We ran B2GP-PLYP-D3(BJ)//ωB97X-D3(BJ) on the gas-phase ion-pair formation e⁻ + Mg(OH)(OtBu) → Mg(OH)⁻ + OtBu⁺ (rearranged) + e⁻ (remark: not checked against measurements) and found that its thermochemical onset at 0 K is 8.93 eV. We ran GGA-PBEsol on the Cd solute atom at the (111) surface of Ni (space group Fm3̄m, #225) (hcp-site cadmium adatoms on the 11.3 Å wide terraces of non-reconstructed vicinal (332), spaced 7.3 Å apart parallel to the close-packed B step with triangular microfacets) (remark: converged only to about 0.04 eV) and found that its ΔΦ relative to the clean surface is -0.60 eV. When [Ge(C₄H₄O₆)(OH)₃(H₂O)]⁻(aq) (octahedral, singlet, ligand bound by 1 alcohol O and 1 carboxyl O, protonated at alcohol O and carboxyl O; ligand, in any protonation state: L-tartrate) is calculated with ωB97M-V/SMD//B3LYP-D4 with 12 explicit outer waters, the sum of IAO charges on the outer-shell water molecules is -0.22 e. When one He atom on free-standing monolayer 1H-WS2 with one S vacancy in the upper face (in its physisorption well on the upper side) is calculated with r2SCAN+rVV10, the theoretical gap between the highest occupied and lowest unoccupied states at Γ for a sheet supercell of 80 atoms is 1.48 eV. When an O atom (bonded to 3 In and 1 Zn at 1.93 to 2.33 Å) in non-crystalline In-Zn oxide of metal composition In:Zn = 1:3 (sample 3, generated by quenching, no defect introduced) is calculated with r²SCAN (remark: such values missed their lab check; a learned potential made the glass; the sign means little, as η is near 1), the ¹⁷O quadrupole coupling C_Q (eQV_zz/h) is 3.42 MHz and the quadrupolar asymmetry parameter ηQ is 0.90. We ran r²SCAN on an O atom (bonded to 1 In, 1 Ga and 1 Zn; 2.96 Å from the defect) at interstitial H (charge -1; as a hydroxyl; nearest metals Zn at 2.5 Å, Ga at 2.5 Å, Zn at 2.5 Å, In at 2.6 Å and In at 2.8 Å) in amorphous In-Ga-Zn oxide (In:Ga:Zn = 3:1:1) (remark: not checked against measurements; a learned potential made the glass; it may ionize in a larger cell; metals trap two of the electrons, and in HSE06 such forms are almost never as stable as charge +1; includes a lasting rearrangement of the glass; without the cell's charged background, about 0.2 eV higher per unit of positive charge; with the core hole its sign may differ) and found that its initial-state O 1s binding energy relative to the average for oxygen in the defect-free film is 0.24 eV and its initial-state contribution to the O 1s binding energy shift, referenced to the same atom with no defect present is 0.14 eV. When Co diffusing by the vacancy mechanism in VN (space group P6̄m2, #187) (on the N sublattice, in a pair with one N vacancy) is calculated with RPBE on r2SCAN geometries (remark: not checked against measurements), the Eb(solute–vacancy), with Eb > 0 for attraction is 1.03 eV. When the aqueous cleavage of the Si-N bond of Si(NH2)2F-NHSiH3 (a cluster model of silicon nitride) by OH⁻ (3 further explicit waters, etchant at 1 mol/L, associative path) is calculated with DLPNO-CCSD(T)/CBS//B3LYP-D4 plus ωB97M-V/SMD solvation (remark: this method missed its lab check), the ΔG(separated reactants → reactant complex) at 25 °C is 33.0 kJ/mol, the ΔG‡(TS1) vs. separated reactants (Si–O formation, 25 °C) is 57.1 kJ/mol, the relative free energy ΔG of the adduct IM1 at 25 °C (separated reactants taken as zero) is -4.3 kJ/mol, the relative Gibbs energy of TS2 (hydrogen transfer, 25 °C, separated reactants as zero) is 34.4 kJ/mol, the second-intermediate free energy referenced to the free reactants (adduct, 25 °C) is 30.5 kJ/mol and the TS3 free energy vs. free reactants (H transfer with Si-N bond rupture, 25 °C) is 31.3 kJ/mol.